We ran DFT (r2SCAN) on the recoil ejection of AlBr2 from the surface of initially bare Al(111), then modified (added Br: 7.3 per nm²) (kick along the outward normal to the group AlBr2 as a whole, which has 2 Al-Br bonds to the surface and whose Al lies 1.27 Å below the highest atom, 0.83 nm² cell at 0 K) and found that its mean aluminum-bromine bond length to the surface before the kick is 2.38 Å, its group-internal mean Al–Br bond length, pre-kick is 2.26 Å, its summed Bader atomic charges of the moiety before the momentum kick is 0.75 e, its Bader charge on the kicked Al atom before the kick is 2.27 e and its mean Bader charge on the bonded Br neighbors before the kick is -0.80 e.